HSE06 on r2SCAN geometries predicts that an In atom (bonded to 6 O at 2.08 to 2.36 Å) in amorphous InGaZnO4 (cooled at 3 K/ps) (defect-free, quenched sample 1) (remark: such values missed their lab check, which had only other elements; a learned potential made the glass; the sign means little, as η is near 1) has a quadrupole coupling C_Q of ¹¹⁵In of 250 MHz.
LAK on r2SCAN geometries predicts that an In atom (with a share of the trapped electrons; neighbours O at 2.22, 2.26, 2.30, 2.34 and 2.35 Å; nearest metal Zn at 2.60 Å; 2.82 Å from the defect) at interstitial H (charge -1; as a hydroxyl; nearest metals Zn at 2.5 Å, In at 2.8 Å, In at 2.8 Å, Ga at 3.0 Å and Ga at 3.1 Å) in a-InGaZnO (In:Ga:Zn = 4:1:1) (remark: such values missed their lab check, which had only other elements; a learned potential made the glass; it may ionize in a larger cell; metals trap two of the electrons, and in HSE06 such forms are almost never as stable as charge +1) has a quadrupole coupling C_Q of ¹¹⁵In of -285 MHz and a field-gradient asymmetry η of 0.67.
r2SCAN with semicore states predicts that an In atom (bonded to 5 O at 2.03 to 2.38 Å) in a-InGaZnO (In:Ga:Zn = 2:1:1) (defect-free, quenched sample 1) (remark: such values missed their lab check, which had only other elements; a learned potential made the glass) has a quadrupole coupling C_Q of ¹¹⁵In of -246 MHz.
r2SCAN gives an In atom (bonded to 5 O; 2.87 Å from the defect) at interstitial H (charge -1; as H on metal; nearest metals Zn at 1.6 Å, Zn at 1.8 Å, In at 2.9 Å, Zn at 3.0 Å and In at 3.3 Å) in amorphous In-Ga-Zn oxide (In:Ga:Zn = 1:1:4) (remark: such values missed their lab check, which had only other elements; a learned potential made the glass; usually not the lowest form at this charge) a quadrupole coupling C_Q of ¹¹⁵In of 271 MHz and a field-gradient asymmetry η of 0.57.
r2SCAN gives an In atom (bonded to 6 O; 2.86 Å from the defect) at interstitial H (charge -1; as H on metal; nearest metals Ga at 1.7 Å, Ga at 2.2 Å, In at 2.3 Å, In at 2.9 Å and Ga at 3.1 Å) in amorphous In-Ga oxide (In:Ga = 1:1) (remark: such values missed their lab check, which had only other elements; a learned potential made the glass; usually not the lowest form at this charge; includes a lasting rearrangement of the glass) a quadrupole coupling C_Q of ¹¹⁵In of 258 MHz and a field-gradient asymmetry η of 0.79.
HSE06 on r2SCAN geometries gives an In atom (bonded to 6 O; 3.83 Å from the defect) at interstitial H (charge +1; as a hydroxyl; nearest metals Ga at 2.4 Å, In at 2.5 Å, Ga at 2.5 Å, Zn at 2.6 Å and Ga at 2.9 Å) in a-InGaZnO (In:Ga:Zn = 2:2:1) (remark: such values missed their lab check, which had only other elements; a learned potential made the glass) a quadrupole coupling C_Q of ¹¹⁵In of 245 MHz.
LAK on r2SCAN geometries gives an In atom (bonded to 6 O; 2.81 Å from the defect) at an O vacancy holding two H (charge +2; as one H on metal and a hydroxyl; the missing O was bonded to 2 In and 2 Zn; nearest metals Zn at 2.0 Å, In at 2.1 Å, In at 2.6 Å, Zn at 3.0 Å and Zn at 3.0 Å) in amorphous In-Zn oxide (In:Zn = 1:2) (remark: such values missed their lab check, which had only other elements; a learned potential made the glass) a quadrupole coupling C_Q of ¹¹⁵In of -285 MHz.
r2SCAN gives an In atom (bonded to 5 O at 2.05 to 2.26 Å) in a-InGaZnO (In:Ga:Zn = 1:1:2) (defect-free, quenched sample 6) (remark: such values missed their lab check, which had only other elements; a learned potential made the glass) a quadrupole coupling C_Q of ¹¹⁵In of -187 MHz and a field-gradient asymmetry η of 0.62.
r2SCAN gives an In atom (bonded to 6 O at 2.06 to 2.39 Å) in a-InGaZnO (In:Ga:Zn = 3:1:2) (defect-free, quenched sample 7) (remark: such values missed their lab check, which had only other elements; a learned potential made the glass) a quadrupole coupling C_Q of ¹¹⁵In of -261 MHz and a field-gradient asymmetry η of 0.35.
HSE06 on r2SCAN geometries gives an In atom (bonded to 6 O at 2.08 to 2.37 Å) in In<sub>2</sub>O<sub>3</sub> in the amorphous state (defect-free, quenched sample 2) (remark: such values missed their lab check, which had only other elements; a learned potential made the glass) a quadrupole coupling C_Q of ¹¹⁵In of -244 MHz.
LAK on r2SCAN geometries gives an In atom (with a share of the trapped electrons; neighbours O at 2.10, 2.24, 2.28, 2.31 and 2.35 Å; nearest metal Ga at 2.83 Å; 1.9 Å from the defect) at an O vacancy (charge 0; the missing O was bonded to 2 In and 2 Ga; nearest metals Ga at 1.8 Å, In at 1.9 Å, Ga at 2.2 Å, In at 2.7 Å and Ga at 3.3 Å) in amorphous In-Ga oxide (In:Ga = 3:1) (remark: such values missed their lab check, which had only other elements; a learned potential made the glass; it may ionize in a larger cell) a quadrupole coupling C_Q of ¹¹⁵In of 171 MHz and a field-gradient asymmetry η of 0.54.
LAK on r2SCAN geometries predicts that an In atom (bonded to 5 O; to 6 O without the defect; 2.62 Å from the defect) at an O vacancy holding two H (charge 0; as two H on metals; the missing O was bonded to 4 In and 1 Zn; nearest metals Zn at 1.7 Å, In at 2.4 Å, In at 2.6 Å, In at 2.7 Å and In at 2.7 Å) in amorphous In-Zn oxide (In:Zn = 5:1) (remark: such values missed their lab check, which had only other elements; a learned potential made the glass) has a quadrupole coupling C_Q of ¹¹⁵In of -163 MHz.
HSE06 on r2SCAN geometries gives an In atom (bonded to 6 O; 3.12 Å from the defect) at interstitial H (charge -1; as a hydroxyl; nearest metals In at 2.7 Å, In at 2.8 Å, In at 2.9 Å, In at 3.0 Å and Zn at 3.1 Å) in amorphous In-Ga-Zn oxide (In:Ga:Zn = 3:1:1) (remark: such values missed their lab check, which had only other elements; a learned potential made the glass; metals trap two of the electrons, and in HSE06 such forms are almost never as stable as charge +1; includes a lasting rearrangement of the glass) a quadrupole coupling C_Q of ¹¹⁵In of 210 MHz.
r2SCAN gives an In atom (bonded to 5 O at 2.10 to 2.26 Å) in a-InGaZnO (In:Ga:Zn = 10:1:1) (defect-free, quenched sample 3) (remark: such values missed their lab check, which had only other elements; a learned potential made the glass) a quadrupole coupling C_Q of ¹¹⁵In of -97 MHz and a field-gradient asymmetry η of 0.51.
HSE06 on r2SCAN geometries predicts that an In atom (bonded to 6 O; 3.48 Å from the defect) at interstitial H (charge -1; as a hydroxyl; nearest metals Zn at 2.6 Å, In at 2.6 Å, Zn at 3.0 Å, In at 3.0 Å and In at 3.2 Å) in a-InGaZnO (In:Ga:Zn = 5:1:3) (remark: such values missed their lab check, which had only other elements; a learned potential made the glass; it may ionize in a larger cell; metals trap two of the electrons, and in HSE06 such forms are almost never as stable as charge +1; includes a lasting rearrangement of the glass) has a quadrupole coupling C_Q of ¹¹⁵In of -174 MHz.
LAK on r2SCAN geometries gives an In atom (bonded to 4 O; 3.89 Å from the defect) at an O vacancy (charge +2; the missing O was bonded to 2 In and 1 Ga; nearest metals In at 2.2 Å, Ga at 2.5 Å, Zn at 3.2 Å, Zn at 3.3 Å and In at 3.3 Å) in amorphous In-Ga-Zn oxide (In:Ga:Zn = 5:1:6) (remark: such values missed their lab check, which had only other elements; a learned potential made the glass; includes a lasting rearrangement of the glass; the sign means little, as η is near 1) a quadrupole coupling C_Q of ¹¹⁵In of -182 MHz.